First-principles data

Calculations on 4H-SnS2 (space group P63mc) with r²SCAN+D3(BJ) yield an atomic volume of 23 Å³/atom.